Q: What does PBEsol on r2SCAN geometries give for Y_Ti substitutional defect in amorphous Ti38B25N37 (averaged over sites) (remark: not checked against measurements; a learned potential made the glass; sites were chosen for an easy hop of the host's atom)?
A: The migration energy for exchange with a neighbouring Ti vacancy is 0.30 eV.